Calculated properties

compound, space group, method, result
Ru2TaMg, P4/mmm, r2SCAN, mean Bader charge (Mg) 1.58 e; mean Bader charge (Ta) 1.33 e; mean Bader charge (Ru) -1.45 e
YbRhAl, Pnma, r2SCAN, interband ε2 (0.5 eV) 87; interband ε2 (0.75 eV) 68; interband ε2 (1 eV) 36; interband ε2 (1.25 eV) 34; interband ε2 (1.5 eV) 26; interband ε2 (2 eV) 17